DFT results

Q: What does DFT (r2SCAN) give for a single N-for-O substitution in a low-density model of amorphous InGaZnO4 at 4.75 g/cm³ (at an O site originally bonded to Ga at 1.86 Å, Ga at 1.89 Å, In at 2.23 Å, Fermi level at the conduction band minimum, against ½N2 and ½O2) (remark: a learned potential made the glass; not checked against measurements, and a related check on crystals missed; one site in one model)?
A: The energy required to form the defect in charge state -1 is 3.66 eV.

Task: estimate the rev-vdW-DF2 result for Si adatom on the Ru(0001) surface with an initial F areal density of 11.8 nm⁻² (1.02 nm² cell) (remark: this method missed its lab check on clean surfaces).
Answer: formation energy (reference species: SiH4(g), H2(g)) -0.27 eV and adsorption energy penalty vs. the clean surface (positive = weaker binding) 0.99 eV